extra O atom at an interstitial site near the amorphous HfO2/amorphous In2O3 interface, 1.1 Å into the amorphous In2O3 from interface 2, bonded to 2 In + 1 O at charge +2, bonded to 1 Hf + 3 In at charge -2
functional: r2SCAN
remark: one site in one model; shallow levels aren't counted; includes a wider rearrangement of the stack; the defect moves or rebonds away from this site; its depth differs with its charge
lowest-formation-energy charge state with the Fermi level at the valence band edge of amorphous In2O3: 2 e
thermodynamically stable charge state for E_F at the a-In2O3 CBM: -2 e